{"formula": "tetragonal chromium cobalt boride Cr2CoB2", "sg": "P4/mbm", "case": "(101)-oriented surface, 7.8 Å thick layer", "xc": "PBEsol", "remark": "doubtful", "magnetic moment per atom [Bohr magnetons per atom]": 0.04}
{"formula": "trigonal Ti3Pd4In2 intermetallic", "sg": "P-3m1", "xc": "r2SCAN", "magnetic moment per atom [Bohr magnetons per atom]": 0.22}
{"formula": "FeCo4Pt", "sg": "P6/mmm", "case": "(10-10) surface, 3.5 Å film", "xc": "PBEsol+SOC", "magnetic moment per atom [Bohr magnetons per atom]": 1.80}
{"formula": "monoclinic strontium vanadium oxide SrVO3", "sg": "P2_1/m", "case": "(010)-oriented surface, 7.9 Å thick layer", "xc": "PBEsol+U", "magnetic moment per atom [Bohr magnetons per atom]": 0.20}
{"formula": "trigonal lithium magnesium cobalt oxide Li9MgCo2O3", "sg": "P-3m1", "xc": "r2SCAN", "magnetic moment per atom [Bohr magnetons per atom]": 0.20}
{"formula": "trigonal CoAgAl2 intermetallic", "sg": "P-3m1", "xc": "r2SCAN", "magnetic moment per atom [Bohr magnetons per atom]": 0.26}
{"formula": "Y3IrO7", "sg": "Cmcm", "xc": "AM05", "magnetic moment per atom [Bohr magnetons per atom]": 0.16}
{"formula": "orthorhombic strontium copper cobalt fluoride SrCuCo2F8", "sg": "Cmmm", "xc": "MVS", "magnetic moment per atom [Bohr magnetons per atom]": 0.58}